Relaxed structures from a DFT study of these cases:
- an O vacancy with added H near the interface of Al2O3 on In-terminated InP(001)
- an O vacancy near the interface of Al2O3 on In-terminated InP(001)

They can include metastable forms and reference structures, such as a clean host or a free molecule. Learned potentials proposed many of the starting structures, and made any amorphous part.

A periodic cell (Al58H3In56O97P48, net moment 1 μB), relaxed in r2SCAN:
262
Lattice="11.8136 0 0 0 11.8136 0 0.3338 0.4991 31.6408" pbc="T T T"
In 6.459 5.712 0.006
In 0.513 0.132 0.077
In 8.988 3.044 0.148
O 7.895 10.845 0.113
In 2.761 3.301 0.224
In 11.507 6.285 0.167
In 6.064 0.032 0.428
In 8.923 9.221 0.909
In 2.938 9.075 1.002
P 4.517 4.751 1.541
P 7.408 1.772 1.697
P 10.285 4.639 1.695
P 1.543 1.712 1.825
P 1.355 7.398 1.84
P 7.311 7.482 1.767
P 10.645 10.773 1.857
P 4.549 10.632 2.039
In 5.888 3.268 3.138
In 8.959 0.297 3.196
In 11.813 3.189 3.189
In 3.057 6.059 3.217
In 8.842 6.083 3.251
In 0.041 9.097 3.309
In 2.969 0.321 3.388
In 5.971 8.981 3.371
P 4.535 1.772 4.741
P 10.357 1.763 4.745
P 1.538 4.61 4.687
P 7.372 4.63 4.734
P 10.356 7.57 4.711
P 7.498 10.562 4.682
P 4.413 7.571 4.779
P 1.545 10.544 4.787
In 5.991 0.214 6.17
In 11.828 0.231 6.185
In 2.994 3.174 6.219
In 8.869 3.19 6.226
In 5.932 6.111 6.226
In 11.876 6.11 6.167
In 8.919 9.075 6.2
In 2.993 9.082 6.272
P 1.511 1.682 7.67
P 7.425 1.685 7.699
P 4.459 4.644 7.703
P 10.381 4.658 7.67
P 1.502 7.586 7.695
P 7.419 7.611 7.67
P 4.5 10.573 7.681
P 10.379 10.554 7.68
In 11.839 3.152 9.143
In 8.906 6.139 9.143
In 2.988 0.213 9.154
In 8.905 0.206 9.168
In 5.94 3.166 9.167
In 2.984 6.116 9.169
In 5.948 9.077 9.163
In 11.838 9.07 9.163
P 4.453 1.696 10.632
P 10.38 1.681 10.649
P 1.492 4.638 10.617
P 7.428 4.664 10.622
P 4.481 7.578 10.636
P 10.378 7.586 10.648
P 7.427 10.542 10.639
P 1.494 10.557 10.632
In 5.962 0.238 12.091
In 2.965 3.175 12.089
In 8.904 3.192 12.095
In 5.967 6.122 12.14
In 11.838 6.082 12.125
In 2.954 9.037 12.065
In 8.892 9.056 12.113
In 11.835 0.195 12.157
P 4.453 10.524 13.474
P 1.481 1.748 13.59
P 7.421 1.744 13.562
P 4.461 4.62 13.578
P 10.378 4.612 13.638
P 1.505 7.564 13.582
P 7.477 7.563 13.64
P 10.322 10.525 13.619
In 2.99 12.009 14.915
In 2.987 6.085 15.044
In 5.971 9.145 14.969
In 8.902 0.3 15.066
In 5.909 3.143 15.079
In 11.767 8.965 15.063
In 11.803 3.132 15.18
In 8.913 6.034 15.166
P 1.387 10.638 16.32
P 4.609 7.539 16.441
P 4.553 1.471 16.483
P 7.249 10.769 16.459
P 7.395 4.547 16.649
P 1.491 4.704 16.601
P 10.403 1.591 16.687
P 10.44 7.444 16.721
In 2.952 9.069 17.417
In 8.806 9.15 17.547
In 3.071 3.068 17.681
In 6.338 6.438 17.977
In 8.833 2.96 18.143
In 0.433 0.387 18.251
In 0.349 6.206 18.441
O 1.483 7.918 18.375
In 6.015 0.355 18.452
O 7.284 8.133 18.615
H 1.634 2.252 18.854
O 7.748 1.395 19.152
O 4.486 3.32 19.168
H 9.598 4.043 19.265
O 2.667 10.126 19.287
O 8.616 10.26 19.375
O 3.393 5.97 19.671
Al 1.291 8.994 19.736
O 4.249 0.692 19.761
O 5.616 10.278 19.817
O 0.662 4.633 19.904
Al 7.123 9.323 19.931
Al 4.622 4.825 20.021
O 6.092 5.824 19.992
O 11.387 9.342 19.966
O 11.574 11.769 20.213
Al 1.106 2.998 20.294
Al 10.095 10.682 20.345
Al 3.942 10.841 20.313
O 11.665 6.958 20.621
Al 4.372 2.222 20.761
Al 7.931 1.413 20.96
O 11.401 2.481 20.99
O 6.225 2.171 21.141
Al 3.063 6.797 21.132
O 2.228 8.31 21.094
O 2.582 2.925 21.227
O 9.503 0.475 21.35
Al 0.398 5.528 21.402
O 7.13 8.258 21.398
Al 10.926 8.356 21.496
O 4.726 4.007 21.605
Al 6.183 6.729 21.555
O 9.547 9.576 21.63
O 8.5 3.067 21.7
Al 11.353 0.816 21.849
O 3.151 10.635 21.981
Al 10.227 3.263 22.126
Al 6.677 3.675 22.14
O 2.074 5.64 22.12
O 4.509 6.904 22.141
O 7.271 11.945 22.145
O 4.245 1.16 22.357
O 10.885 4.894 22.403
O 1.229 0.911 22.569
Al 3.044 4.079 22.601
O 6.883 5.443 22.571
O 9.828 7.399 22.636
Al 2.128 9.244 22.617
Al 8.439 8.586 22.693
O 0.309 9.067 22.672
Al 5.922 1.06 22.824
Al 8.917 11.524 23.021
Al 2.829 12.108 23.015
O 10.808 11.48 23.254
O 10.949 2.283 23.423
O 6.453 2.675 23.586
Al 10.196 6.03 23.655
O 1.585 3.722 23.765
O 2.85 8.098 23.787
O 4.117 4.745 23.885
O 8.506 9.993 23.878
Al 1.026 2.033 23.977
Al 3.79 6.563 23.988
O 7.578 7.711 24.03
Al 11.74 10.222 23.986
O 8.769 1.131 24.157
O 1.762 10.337 24.233
Al 7.17 6.028 24.267
O 8.884 5.198 24.454
O 6.101 0.43 24.594
O 2.762 1.216 24.561
O 11.68 6.359 24.592
Al 7.269 1.742 24.819
Al 1.142 5.102 24.875
O 5.291 6.853 24.861
Al 10.246 1.63 25.093
Al 2.373 8.975 25.253
Al 8.143 8.958 25.303
O 12.033 1.434 25.421
Al 5.003 4.521 25.393
O 6.737 4.758 25.43
O 2.576 5.955 25.39
O 10.966 9.559 25.417
O 6.335 9.567 25.592
O 9.416 7.588 25.762
Al 8.471 4.13 25.903
Al 11.335 7.763 25.879
O 10.168 3.316 25.969
Al 3.666 1.375 26.079
O 4.587 2.939 26.136
Al 5.385 8.168 26.063
Al 6.054 11.239 26.064
O 7.774 2.503 26.266
O 1.218 8.313 26.384
O 3.705 8.749 26.365
O 9.699 0.464 26.486
O 1.012 4.271 26.453
O 4.538 11.791 26.755
O 8.565 9.724 26.907
Al 10.241 10.519 26.89
Al 0.728 0.97 27.005
O 4.478 5.307 27.006
Al 2.598 5.077 27.148
Al 11.379 3.584 27.241
O 11.077 6.526 27.198
Al 9.311 6.64 27.244
O 6.551 7.448 27.245
O 12.044 11.166 27.238
O 2.368 1.429 27.321
O 8.631 5.042 27.445
O 6.912 12.084 27.409
Al 8.4 1.285 27.598
Al 2.578 8.077 27.749
Al 4.798 3.629 27.899
O 11.514 1.989 28.048
O 1.91 6.415 28.111
Al 5.544 6.315 28.262
Al 7.646 8.855 28.263
O 3.057 3.783 28.376
O 10.797 9.421 28.422
O 4.143 7.533 28.533
Al 5.369 12.146 28.54
O 4.873 2.056 28.626
O 6.147 4.614 28.641
Al 12.071 6.126 28.562
O 6.073 9.679 28.624
O 8.831 7.47 28.666
O 8.563 2.672 28.771
O 11.654 4.423 28.822
Al 0.398 10.359 28.773
Al 7.876 4.25 28.913
O 1.989 9.515 28.854
Al 3.054 1.911 28.953
O 9.205 12.115 29.034
O 3.673 11.936 29.349
Al 10.649 1.219 29.424
Al 5.159 8.544 29.569
Al 10.004 8.395 29.684
O 11.467 7.111 29.808
O 8.465 9.538 29.773
O 6.112 7.084 29.924
O 11.789 11.707 29.897
Al 3.009 10.491 29.977
Al 8.039 11.207 30.001
O 6.438 12.019 30.018
O 1.729 2.15 30.151
Al 0.558 3.49 30.179
O 8.12 4.835 30.615
O 10.906 2.478 30.732
O 4.159 9.358 30.715
H 4.28 2.981 30.872
O 1.276 4.74 31.194
O 10.367 8.433 31.437
O 2.101 10.823 31.436

A periodic cell (Al58H3In56O97P48, charge +1), relaxed in r2SCAN:
262
Lattice="11.8136 0 0 0 11.8136 0 0.3338 0.4991 31.6408" pbc="T T T"
In 6.488 5.74 0.006
In 0.532 0.147 0.085
O 7.906 10.851 0.119
In 9.007 3.066 0.157
In 2.788 3.322 0.219
In 11.511 6.322 0.18
In 6.078 0.051 0.421
In 8.943 9.244 0.941
In 2.957 9.099 1.01
P 4.537 4.777 1.529
P 7.421 1.793 1.691
P 10.301 4.665 1.696
P 1.563 1.739 1.819
P 1.369 7.425 1.841
P 7.323 7.505 1.774
P 10.665 10.802 1.864
P 4.565 10.662 2.037
In 5.904 3.293 3.127
In 8.972 0.328 3.193
In 11.835 3.217 3.18
In 3.075 6.082 3.206
In 8.857 6.108 3.251
In 0.061 9.125 3.312
In 2.986 0.352 3.381
In 5.983 9.011 3.367
P 4.55 1.803 4.733
P 10.373 1.8 4.734
P 1.553 4.641 4.679
P 7.385 4.656 4.725
P 10.37 7.599 4.705
P 7.511 10.593 4.674
P 4.422 7.601 4.769
P 1.563 10.579 4.78
In 6.005 0.246 6.157
In 11.844 0.268 6.165
In 3.009 3.206 6.204
In 8.886 3.225 6.213
In 0.079 6.142 6.154
In 5.948 6.144 6.207
In 8.932 9.107 6.184
In 3.009 9.117 6.259
P 1.522 1.718 7.657
P 7.44 1.72 7.683
P 4.473 4.68 7.683
P 10.395 4.695 7.661
P 1.512 7.627 7.68
P 7.431 7.646 7.654
P 4.514 10.609 7.673
P 10.392 10.594 7.655
In 8.922 0.242 9.139
In 2.999 0.253 9.133
In 5.957 3.206 9.137
In 11.852 3.187 9.124
In 3.003 6.159 9.135
In 8.919 6.181 9.122
In 5.961 9.108 9.144
In 11.847 9.117 9.133
P 4.468 1.742 10.606
P 10.389 1.714 10.631
P 1.507 4.687 10.585
P 7.436 4.707 10.599
P 4.494 7.608 10.619
P 10.38 7.649 10.626
P 1.501 10.597 10.614
P 7.448 10.577 10.614
In 5.973 0.269 12.038
In 2.997 3.246 12.049
In 2.962 9.073 12.027
In 11.842 0.231 12.131
In 8.914 3.232 12.056
In 11.852 6.142 12.065
In 5.981 6.157 12.122
In 8.889 9.097 12.106
P 4.469 10.556 13.424
P 1.505 1.807 13.532
P 7.388 1.812 13.518
P 4.481 4.666 13.582
P 10.374 4.696 13.567
P 1.538 7.58 13.555
P 7.466 7.608 13.638
P 10.336 10.562 13.618
In 3.093 0.327 14.828
In 8.833 0.344 14.972
In 11.897 3.302 15.048
In 11.754 8.912 15.01
In 5.931 9.17 14.955
In 5.858 3.14 15.107
In 3.032 6.138 15.057
In 8.915 6.074 15.137
P 1.528 10.594 16.13
P 7.25 10.783 16.417
P 4.617 1.403 16.529
P 10.325 1.854 16.465
P 4.596 7.616 16.506
P 7.386 4.593 16.619
P 1.557 4.737 16.614
P 10.428 7.455 16.7
In 11.567 11.741 17.41
In 3.014 2.93 17.63
In 2.976 9.14 17.584
In 8.837 9.246 17.553
In 6.384 6.486 17.975
In 8.845 3.113 18.157
In 0.394 6.269 18.398
O 1.356 8.097 18.433
O 10.134 10.72 18.433
In 6.345 11.937 18.62
O 7.424 8.112 18.676
H 1.534 2.211 18.826
O 7.904 1.512 19.152
O 4.381 3.265 19.157
H 9.727 4.147 19.23
O 2.506 10.317 19.302
O 3.303 5.967 19.66
O 7.854 10.592 19.672
O 4.528 0.551 19.812
Al 1.239 9.145 19.842
O 5.22 9.765 19.817
O 0.57 4.666 19.911
Al 4.531 4.795 19.968
O 6.006 5.799 19.95
Al 6.853 9.175 19.996
Al 9.708 10.658 20.177
Al 1.074 3.014 20.267
Al 3.881 10.772 20.33
O 11.582 9.87 20.429
O 11.666 7.138 20.604
Al 4.43 2.176 20.724
Al 8.029 1.45 20.941
O 11.42 2.365 20.991
O 6.278 2.165 21.12
Al 3.019 6.821 21.122
O 2.243 8.371 21.114
O 9.718 0.367 21.238
O 2.548 2.907 21.213
O 9.366 9.368 21.345
Al 0.35 5.647 21.363
O 7.006 8.138 21.449
O 4.717 3.979 21.561
Al 6.092 6.63 21.553
Al 10.941 8.494 21.582
O 8.566 3.054 21.679
O 3.12 10.649 22.017
Al 10.269 3.312 22.095
Al 6.659 3.656 22.127
O 2.02 5.66 22.1
Al 11.289 0.904 22.176
O 4.445 6.842 22.152
O 7.408 12.025 22.156
O 4.278 1.157 22.348
O 10.885 4.941 22.379
O 1.216 0.875 22.649
Al 3.022 4.082 22.566
O 6.872 5.396 22.557
Al 8.383 8.492 22.627
O 9.868 7.444 22.697
Al 2.122 9.251 22.674
Al 5.971 1.06 22.804
O 0.314 9.011 22.855
Al 2.865 12.111 23.033
Al 8.906 11.502 23.105
O 10.91 2.266 23.406
O 10.773 11.434 23.363
O 6.486 2.66 23.573
Al 10.205 6.058 23.694
O 1.58 3.722 23.766
O 2.879 8.113 23.817
O 8.527 9.915 23.791
O 4.102 4.723 23.859
Al 3.773 6.546 23.978
O 7.581 7.661 24.032
Al 1.157 2.03 24.068
Al 11.779 10.22 24.108
O 8.785 1.114 24.202
Al 7.189 5.98 24.252
O 1.796 10.362 24.308
O 8.895 5.161 24.432
O 6.134 0.4 24.565
O 2.808 1.25 24.567
O 11.697 6.339 24.621
Al 7.267 1.739 24.837
Al 1.155 5.093 24.891
O 5.281 6.797 24.862
Al 10.246 1.635 25.155
Al 8.176 8.913 25.273
Al 2.411 8.975 25.293
O 12.044 1.432 25.428
Al 4.992 4.576 25.392
O 6.743 4.738 25.428
O 2.593 5.939 25.395
O 6.354 9.541 25.549
O 10.959 9.548 25.491
O 9.439 7.546 25.742
Al 8.478 4.126 25.909
Al 11.362 7.75 25.901
O 10.187 3.32 25.977
Al 5.406 8.141 26.042
Al 6.071 11.209 26.049
Al 3.705 1.396 26.105
O 4.605 2.966 26.126
O 7.794 2.498 26.273
O 1.242 8.307 26.401
O 3.739 8.724 26.395
O 9.715 0.461 26.517
O 1.032 4.253 26.463
O 4.555 11.782 26.727
O 8.566 9.702 26.881
Al 10.238 10.511 26.937
Al 0.741 0.972 27.03
O 4.486 5.321 27.026
Al 2.612 5.07 27.17
O 11.093 6.526 27.22
Al 9.327 6.634 27.25
O 6.553 7.443 27.243
O 2.384 1.438 27.317
Al 11.391 3.594 27.262
O 12.063 11.168 27.255
O 8.645 5.038 27.447
O 6.927 12.072 27.387
Al 8.403 1.282 27.619
Al 2.598 8.068 27.782
Al 4.823 3.633 27.898
O 11.518 1.994 28.055
O 1.918 6.408 28.125
Al 7.636 8.852 28.249
Al 5.551 6.323 28.285
O 3.083 3.778 28.385
O 10.794 9.442 28.448
Al 5.386 12.123 28.531
O 4.892 2.042 28.589
Al 12.081 6.132 28.592
O 4.146 7.522 28.581
O 6.056 9.693 28.588
O 6.16 4.621 28.654
O 8.838 7.477 28.657
O 8.566 2.673 28.779
O 11.665 4.428 28.837
Al 0.41 10.363 28.795
Al 7.889 4.256 28.925
O 2 9.512 28.871
Al 3.076 1.914 28.958
O 9.216 12.116 29.045
O 3.687 11.936 29.336
Al 10.659 1.225 29.44
Al 5.174 8.562 29.575
Al 9.992 8.405 29.694
O 11.469 7.13 29.821
O 8.445 9.538 29.757
O 6.155 7.117 29.92
O 11.799 11.715 29.909
Al 3.025 10.499 29.983
Al 8.051 11.207 30.012
O 6.453 12.018 30.01
O 1.741 2.15 30.146
Al 0.575 3.495 30.194
O 8.142 4.854 30.616
O 10.919 2.487 30.74
O 4.186 9.383 30.725
H 4.291 2.973 30.865
O 1.3 4.751 31.192
O 10.359 8.454 31.442
O 2.118 10.839 31.438

A periodic cell (Al58H3In56O97P48, net moment 1 μB), relaxed in r2SCAN:
262
Lattice="11.8136 0 0 0 11.8136 0 0.3338 0.4991 31.6408" pbc="T T T"
In 6.465 5.755 0.013
In 0.535 0.143 0.104
In 8.989 3.061 0.128
O 7.862 10.847 0.145
In 2.798 3.308 0.23
In 11.497 6.329 0.182
In 6.041 0.071 0.418
In 8.925 9.249 0.942
In 2.954 9.098 1.017
P 4.526 4.789 1.53
P 7.407 1.803 1.678
P 10.284 4.66 1.679
P 1.558 1.741 1.83
P 1.356 7.432 1.839
P 7.31 7.51 1.775
P 10.65 10.807 1.858
P 4.551 10.669 2.043
In 5.899 3.306 3.12
In 8.96 0.341 3.182
In 11.823 3.227 3.171
In 3.063 6.091 3.203
In 8.85 6.109 3.241
In 0.051 9.136 3.308
In 2.976 0.354 3.392
In 5.976 9.021 3.366
P 4.548 1.814 4.721
P 10.363 1.808 4.723
P 1.545 4.648 4.666
P 7.377 4.665 4.717
P 10.359 7.608 4.69
P 7.506 10.604 4.661
P 4.413 7.609 4.76
P 1.549 10.585 4.781
In 6.004 0.26 6.145
In 0.075 6.156 6.137
In 11.836 0.283 6.165
In 3.007 3.217 6.193
In 8.88 3.235 6.205
In 5.941 6.155 6.202
In 8.927 9.119 6.175
In 3 9.123 6.254
P 1.522 1.737 7.643
P 10.395 4.71 7.633
P 7.426 7.659 7.638
P 4.509 10.623 7.645
P 10.383 10.605 7.644
P 7.435 1.73 7.667
P 4.468 4.688 7.671
P 1.501 7.634 7.665
In 3.003 0.266 9.116
In 8.918 0.26 9.134
In 5.955 3.214 9.13
In 11.854 3.217 9.11
In 2.991 6.164 9.124
In 8.927 6.196 9.102
In 5.955 9.13 9.124
In 11.839 9.126 9.125
P 4.472 1.744 10.592
P 10.396 1.742 10.597
P 1.497 4.709 10.585
P 7.457 4.71 10.564
P 4.481 7.629 10.579
P 10.376 7.656 10.612
P 1.496 10.619 10.578
P 7.436 10.595 10.589
In 5.985 0.286 12.049
In 2.976 3.232 12.03
In 2.946 9.087 11.997
In 11.846 0.261 12.104
In 8.935 3.252 12.051
In 5.996 6.179 12.053
In 11.85 6.172 12.088
In 8.887 9.123 12.084
P 4.454 10.561 13.394
P 1.498 1.807 13.534
P 7.46 1.788 13.506
P 4.506 4.674 13.478
P 10.381 4.707 13.58
P 7.452 7.624 13.579
P 1.482 7.684 13.551
P 10.328 10.609 13.559
In 3.012 0.237 14.838
In 3.054 6.195 14.883
In 5.946 9.196 14.916
In 8.913 0.346 15.037
In 5.928 3.186 14.996
In 11.816 3.223 15.092
In 8.962 6.184 15.12
In 11.694 9.048 15.069
P 1.381 10.752 16.282
P 4.672 1.42 16.364
P 1.748 4.636 16.398
P 4.554 7.611 16.403
P 7.249 10.789 16.409
P 7.427 4.586 16.531
P 10.421 1.717 16.602
P 10.49 7.481 16.7
In 2.872 9.126 17.398
In 8.73 9.074 17.431
In 3.094 2.827 17.594
In 6.254 6.355 17.867
In 8.811 3.016 18.071
In 11.757 11.868 18.174
In 6.03 0.301 18.41
O 1.424 7.899 18.377
In 1.271 5.861 18.504
O 7.19 8.034 18.509
H 1.646 2.373 18.575
O 7.758 1.389 19.048
O 4.435 3.28 19.12
H 9.463 3.991 19.336
O 2.611 10.082 19.281
O 8.402 10.121 19.316
O 4.278 0.648 19.703
O 3.201 5.909 19.678
Al 1.262 8.937 19.783
O 5.519 10.174 19.818
O 0.659 4.436 19.935
O 5.92 5.823 19.913
Al 6.973 9.162 19.857
O 0.699 0.794 20.002
Al 4.51 4.76 19.99
O 11.488 9.662 20.137
Al 9.844 10.489 20.231
Al 1.048 2.633 20.275
Al 3.877 10.819 20.286
Al 4.382 2.164 20.73
O 11.79 7.046 20.724
O 9.801 0.371 20.795
Al 8.093 1.39 20.822
O 6.285 2.083 21.093
O 2.266 8.325 21.128
O 11.363 2.518 21.248
O 2.582 2.805 21.214
Al 2.986 6.767 21.199
Al 0.34 5.462 21.351
O 7.067 8.146 21.363
Al 6.121 6.629 21.512
Al 11.489 0.73 21.575
O 4.724 3.933 21.559
Al 10.948 8.349 21.615
O 9.465 9.425 21.553
O 8.552 2.973 21.712
O 3.098 10.665 21.971
Al 6.708 3.587 22.095
O 2.03 5.569 22.118
O 4.466 6.817 22.128
O 7.552 11.977 22.089
O 4.341 1.079 22.324
Al 10.217 3.27 22.316
O 10.837 4.932 22.406
O 6.894 5.365 22.509
Al 2.997 3.995 22.59
Al 2.132 9.269 22.648
O 1.172 0.865 22.654
Al 6.048 1.005 22.735
O 9.832 7.394 22.72
Al 8.383 8.493 22.666
O 0.314 9.092 22.741
Al 2.848 12.164 22.998
O 10.771 11.47 23.055
Al 8.943 11.466 23.17
O 6.514 2.608 23.548
O 10.898 2.491 23.728
Al 10.21 6.016 23.704
O 1.568 3.688 23.781
O 2.845 8.084 23.795
O 4.09 4.699 23.853
O 8.501 9.906 23.863
Al 0.917 2.034 24.004
Al 3.739 6.513 23.983
O 7.538 7.64 24.025
Al 11.755 10.313 23.991
Al 7.198 5.937 24.217
O 8.825 1.065 24.252
O 1.772 10.341 24.273
O 2.788 1.256 24.536
O 8.894 5.135 24.463
O 6.201 12.15 24.516
O 11.685 6.339 24.636
Al 7.285 1.703 24.821
Al 1.13 5.059 24.887
O 5.234 6.78 24.871
Al 10.236 1.68 25.245
Al 8.126 8.897 25.304
Al 2.363 8.964 25.268
Al 4.97 4.577 25.392
O 6.722 4.728 25.412
O 2.566 5.915 25.393
O 10.953 9.613 25.406
O 12.019 1.306 25.451
O 6.321 9.522 25.567
O 9.418 7.57 25.751
Al 11.332 7.77 25.884
Al 8.445 4.119 25.955
Al 5.364 8.124 26.043
Al 6.065 11.208 26.033
Al 3.668 1.402 26.057
O 4.581 2.971 26.135
O 10.135 3.32 26.147
O 7.763 2.481 26.266
O 1.201 8.314 26.398
O 3.694 8.717 26.378
O 1.009 4.245 26.478
O 9.696 0.47 26.586
O 4.556 11.809 26.694
O 8.55 9.707 26.89
Al 10.235 10.516 26.914
Al 0.751 0.935 27.041
O 4.46 5.321 27.03
Al 2.588 5.063 27.166
O 11.061 6.538 27.223
O 6.522 7.444 27.247
O 2.383 1.428 27.314
Al 11.406 3.579 27.324
Al 9.298 6.646 27.258
O 12.053 11.142 27.285
O 6.914 12.06 27.396
O 8.565 5.076 27.466
Al 8.372 1.294 27.652
Al 2.571 8.069 27.77
Al 4.793 3.629 27.901
O 11.557 1.972 28.095
O 1.897 6.41 28.116
Al 5.518 6.327 28.287
Al 7.618 8.869 28.259
O 3.054 3.774 28.393
O 10.769 9.425 28.436
Al 5.371 12.126 28.517
O 4.877 2.044 28.609
Al 12.06 6.141 28.585
O 4.121 7.532 28.574
O 6.037 9.698 28.597
O 6.105 4.631 28.683
O 8.809 7.488 28.668
O 8.473 2.696 28.796
Al 0.388 10.331 28.812
Al 3.064 1.899 28.949
Al 7.832 4.283 28.942
O 11.665 4.436 28.875
O 1.98 9.492 28.886
O 9.195 12.159 29.107
O 3.672 11.916 29.315
Al 10.684 1.192 29.462
Al 5.153 8.564 29.573
Al 9.969 8.409 29.696
O 11.455 7.134 29.823
O 8.432 9.556 29.766
O 6.127 7.121 29.924
O 11.794 11.676 29.939
Al 3.01 10.491 29.984
Al 8.029 11.221 30.035
O 6.427 12.02 30.014
O 1.748 2.136 30.163
Al 0.586 3.487 30.215
O 8.118 4.878 30.627
O 10.922 2.477 30.747
O 4.171 9.378 30.731
H 4.317 2.945 30.907
O 1.312 4.736 31.216
O 10.346 8.462 31.442
O 2.122 10.843 31.448
